Pt2HfGe (space group Cmcm) | r²SCAN | reflectance (450 nm) 50 % | reflectance (550 nm) 50 % | reflectance (633 nm) 48 % | reflectance (650 nm) 47 %